Calculated properties

Within r2SCAN+rVV10, F-bearing fluorinated hexagonal La2O3(0001), restructured, after 5.0 HF/nm² have adsorbed (1.20 nm² cell) (remark: a rebuilt layer, which a real surface needn't reach) is found to have a valence band maximum of the slab's upper half relative to vacuum of -5.89 eV and a LUMO level of the upper half of the slab relative to vacuum of -0.74 eV.
Within r2SCAN+rVV10, initially clean diamond(100)-(2×1) with symmetric dimers after adsorption of 11.9 Cl atoms per nm² (1.01 nm² cell) (remark: r2SCAN+rVV10's magnetism here may be an artefact; this method missed its lab check on level shifts) is found to have a valence band maximum of the slab's upper half relative to vacuum of -5.87 eV and a LUMO level of the upper half of the slab relative to vacuum of -3.33 eV.